## Ca3MgSb3 (space group R3c, No. 161)
DFT-r2SCAN results
mass density: 4.20 g cm⁻³
energy above the convex hull of competing phases: 124 meV per atom
crystal binding energy relative to isolated atoms: 3.19 eV per atom
density of states at the Fermi energy: 0.76 per eV per atom

## Ag37Bi2 (space group P-3)
DFT-r2SCAN results
mass density: 10.35 g cm⁻³
energy above the convex hull of competing phases: 20 meV per atom
crystal binding energy relative to isolated atoms: 2.82 eV per atom
density of states at the Fermi energy: 0.26 per eV per atom

## Ni2Pt3Au2 (space group I4/mmm, No. 139)
DFT-r2SCAN results
mass density: 17.71 g cm⁻³
energy above the convex hull of competing phases: 30 meV per atom
crystal binding energy relative to isolated atoms: 4.80 eV per atom
density of states at the Fermi energy: 0.78 per eV per atom

## K5Mo2O8(OH)·H2O (space group P21/m, No. 11)
DFT-r2SCAN results
mass density: 2.63 g cm⁻³
energy above the convex hull of competing phases: 29 meV per atom
crystal binding energy relative to isolated atoms: 4.51 eV per atom

## Cd21PtSe22 (space group P-1, No. 2)
DFT-HSE06 results
mass density: 6.90 g cm⁻³
energy above the convex hull of competing phases: 158 meV per atom

## Sr2C3 (space group C2/m)
r2SCAN+rVV10 results
mass density: 4.11 g cm⁻³
crystal binding energy relative to isolated atoms: 5.60 eV per atom

## Ir2Mo3O12 (space group Pbcn, No. 60)
r2SCAN+U results
mass density: 5.11 g cm⁻³
energy above the convex hull of competing phases: 61 meV per atom

## GdPaZr4O12 (space group C2/m)
DFT-r2SCAN results
mass density: 7.45 g cm⁻³
energy above the convex hull of competing phases: 68 meV per atom
crystal binding energy relative to isolated atoms: 7.47 eV per atom

## Ba2La8Al2Sb2O3 (space group I4/mmm, No. 139)
r2SCAN+rVV10 results
mass density: 6.02 g cm⁻³
energy above the convex hull of competing phases: 20 meV per atom
crystal binding energy relative to isolated atoms: 5.14 eV per atom

## ScZr3O4 (space group Pm-3m, No. 221)
DFT-r2SCAN results
mass density: 6.77 g cm⁻³
crystal binding energy relative to isolated atoms: 6.64 eV per atom
density of states at the Fermi energy: 0.423 per eV per atom

## HfCoGa5 (space group P4/mmm)
DFT-r2SCAN results
mass density: 8.88 g cm⁻³
energy above the convex hull of competing phases: -20 meV per atom
crystal binding energy relative to isolated atoms: 3.96 eV per atom
density of states at the Fermi energy: 0.32 per eV per atom

## CsY3In2Se6 (space group P-1)
r2SCAN+rVV10 results
mass density: 4.91 g cm⁻³
crystal binding energy relative to isolated atoms: 4.63 eV per atom

## Ti24Ta2O53 (space group C2, No. 5)
r2SCAN+U results
mass density: 4.35 g cm⁻³
energy above the convex hull of competing phases: 25 meV per atom

## TiAl12 (space group I4/m, No. 87)
DFT-r2SCAN results
mass density: 2.99 g cm⁻³
energy above the convex hull of competing phases: 26 meV per atom
crystal binding energy relative to isolated atoms: 3.79 eV per atom
density of states at the Fermi energy: 0.41 per eV per atom

## Co4Ir5 (space group Immm)
DFT-r2SCAN results
mass density: 17.15 g cm⁻³
energy above the convex hull of competing phases: 71 meV per atom
crystal binding energy relative to isolated atoms: 5.99 eV per atom
density of states at the Fermi energy: 1.04 per eV per atom

## Li2GeSe3 (space group Cc, No. 9)
r2SCAN+rVV10 results
mass density: 3.86 g cm⁻³
energy above the convex hull of competing phases: -1 meV per atom
crystal binding energy relative to isolated atoms: 3.46 eV per atom

## ZrPo3 (space group P21/m, No. 11)
r2SCAN+D4 results
mass density: 9.12 g cm⁻³
energy above the convex hull of competing phases: 9 meV per atom
density of states at the Fermi energy: 0.33 per eV per atom

## K3TlTiO2F4 (space group Cm, No. 8)
r2SCAN+rVV10 results
mass density: 4.34 g cm⁻³
energy above the convex hull of competing phases: 36 meV per atom
crystal binding energy relative to isolated atoms: 4.61 eV per atom

## Hf2Bi2N (space group P-3m1)
DFT-r2SCAN results
mass density: 11.95 g cm⁻³
crystal binding energy relative to isolated atoms: 5.24 eV per atom
density of states at the Fermi energy: 0.40 per eV per atom

## Bi2O2(C4O4) (space group C2/m)
r2SCAN+rVV10 results
mass density: 5.74 g cm⁻³
energy above the convex hull of competing phases: 274 meV per atom
crystal binding energy relative to isolated atoms: 5.32 eV per atom

## Mg5Ti2Nb2C3O6 (space group P63/mmc, No. 194)
DFT-r2SCAN results
mass density: 4.92 g cm⁻³
energy above the convex hull of competing phases: 48 meV per atom
crystal binding energy relative to isolated atoms: 6.12 eV per atom
density of states at the Fermi energy: 0.14 per eV per atom

## K3BaTcSb3F24 (space group Pmm2, No. 25)
DFT-r2SCAN results
mass density: 3.66 g cm⁻³
energy above the convex hull of competing phases: 29 meV per atom
crystal binding energy relative to isolated atoms: 4.06 eV per atom

## ZrSnO4 (space group P2/c, No. 13)
DFT-r2SCAN results
mass density: 6.21 g cm⁻³
energy above the convex hull of competing phases: 40 meV per atom
crystal binding energy relative to isolated atoms: 6.15 eV per atom

## Ta3Ir12Ge2 (space group Cm)
DFT-r2SCAN results
mass density: 19.44 g cm⁻³
crystal binding energy relative to isolated atoms: 7.43 eV per atom
density of states at the Fermi energy: 0.43 per eV per atom